DFT results

formula & space group & system & functional & remark & vacancy–solute binding energy, positive for attraction [eV] \\
\hline
Ni$_2$Al$_3$ & P$\bar{3}$m1 & vacancy-mediated migration of Mo, substitutional on the Al site, paired with V_Al & PBEsol on r²SCAN geometries & not checked against measurements; a lower resting form in this method isn't counted & 0.17 \\
Nb2N & P-31m & Sn migration by the vacancy mechanism, on Nb's site, paired with a vacancy of Nb & PBEsol on r²SCAN geometries & not checked against measurements; the host rearranges differently round the pair and the lone vacancy & 0.64 \\
TiN & Fm$\bar{3}$m & vacancy-mediated migration of Cd, substitutional on the Ti site, paired with V_Ti & DFT-r2SCAN & not checked against measurements & 0.03 \\
V$_2$AlC & P6$_3$/mmc & vacancy-mediated migration of Fe, substitutional on the Al site, paired with V_Al & PBEsol on r²SCAN geometries & not checked against measurements & -0.07 \\
VN & P-6m2 & Pt migration by the vacancy mechanism, on N's site, paired with a vacancy of N & DFT-r2SCAN & not checked against measurements; may not be converged with the cell's size & 1.30 \\
IrSi & Pnma & vacancy-mediated migration of Hf, at an Ir lattice site with a paired Ir vacancy, cell axes ordered b < a < c & optB86b-vdW on r²SCAN geometries & not checked against measurements & 0.36 \\
RuSi & Pm$\bar{3}$m & vacancy-mediated migration of Os, substitutional on the Ru site, paired with V_Ru & DFT-r2SCAN & not checked against measurements & 0.05 \\
ZrSi$_2$ & Cmcm & vacancy-mediated migration of W, on Zr's site, paired with a Zr vacancy, axes c < a < b & RPBE on r²SCAN geometries & not checked against measurements & 0.42 \\
NbB$_2$ & P6/mmm & vacancy-mediated migration of Os, substitutional on the Nb site, paired with V_Nb & DFT-r2SCAN & not checked against measurements; the ideal crystal is unstable in this method & 0.02 \\
Ru2Al3 & I4/mmm & Hf migration by the vacancy mechanism, starting from Hf on Ru's site and a vacancy of Ru, whose lowest pair has Hf moved to Al's site & RPBE on r²SCAN geometries & not checked against measurements; the host rearranges differently round the pair and the lone vacancy & 0.24 \\
CuAl$_2$ & I4/mcm & vacancy-mediated migration of Re, substitutional on the Al site, paired with V_Al & PBEsol on r²SCAN geometries & not checked against measurements & 0.16 \\
Pd$_2$Si & P$\bar{6}$2m & vacancy-mediated migration of Au, substitutional on the Pd site, paired with V_Pd & RPBE on r²SCAN geometries & not checked against measurements & 0.05 \\
NbN & P-6m2 & Ag migration by the vacancy mechanism, on Nb's site, paired with a vacancy of Nb & RPBE on r²SCAN geometries & not checked against measurements & 0.44 \\
OsAl & Pm$\bar{3}$m & vacancy-mediated migration of K, substitutional on the Al site, paired with V_Al & RPBE on r²SCAN geometries & not checked against measurements; in the lowest pair an atom of Os has filled the Al vacancy and left its own site empty & 1.95 \\
MoP & P$\bar{6}$m2 & vacancy-mediated migration of La, substitutional on the Mo site, paired with V_Mo & DFT-r2SCAN & not checked against measurements; a structure wasn't relaxed in its final electronic state & 0.56 \\
TiB$_2$ & P6/mmm & vacancy-mediated migration of Li, substitutional on the Ti site, paired with V_Ti & RPBE on r²SCAN geometries & not checked against measurements; may not be converged with the cell's size & -0.38 \\